adsorbate-free Cu(100), surface Cu atom (bonded to 8 Cu, and to Si of the adsorbate; level with the adsorbate-free surface's top heavy atom) beside reacted SiHCl3 (split into Cl2HSi (on Cu) and Cl (on Cu)), coverage 0.99 per nm²
functional: r2SCAN+rVV10
remark: other products may be lower
minimum Cu–Cu bond length: 2.43 angstrom
longest Cu–Cu bond length: 2.59 angstrom
Cu–Si bond length to the adsorbate: 2.38 angstrom